Formula	Space group	System	Method	out-of-plane strain normal to (001) [%]
Fr2AsCl5	I4mm	-0.75% equibiaxial strain in (001)	DFT (r2SCAN)	0.767
tetragonal Ru2Ge3	-	+1.5% equibiaxial strain in (001)	DFT (r2SCAN)	-1.263
TaNb3Se2	P4mm	-1.5% equibiaxial strain in (001)	r2SCAN+D3(BJ)	1.339
digallium pentatelluride	I4/m	-1.2% equibiaxial strain in (001)	DFT (r2SCAN)	0.406
ScInBiO2	I4mm	-1.2% equibiaxial strain in (001)	DFT (r2SCAN)	0.694
LaHg3Al	I4mm	+0.5% biaxial strain in the (001) plane	DFT (r2SCAN)	-0.547
Pb5C4Ge	I-4m2	+1% equibiaxial strain in (001)	DFT (r2SCAN)	-0.979
AlB2N3	I-4m2	+0.5% equibiaxial strain in (001)	DFT (r2SCAN)	-0.277
YPt3P	P4mm	-3% equibiaxial strain in (001)	DFT (r2SCAN)	2.472
Cs2SeI4	I4/mmm	+1.5% equibiaxial strain in (001)	DFT (r2SCAN)	-1.237
Pb2SeTe	P4/nmm	+2.4% equibiaxial strain in (001)	hybrid DFT (HSE06)	-0.306
MgHgTe2	P-4m2	-1% biaxial strain in the (001) plane	hybrid DFT (HSE06)	1.325
RbNa2SbO4	I-42m	+2% equibiaxial strain in (001)	DFT (r2SCAN)	-2.049
Li2RaGeSe4	I-42m	+1.6% equibiaxial strain in (001)	hybrid DFT (HSE06)	-1.585
PbSnSe2	P4/mmm	+1.6% equibiaxial strain in (001)	DFT (r2SCAN)	-0.331
Ta3Pd2	I4/mmm	-2% biaxial strain in the (001) plane	DFT (r2SCAN)	2.926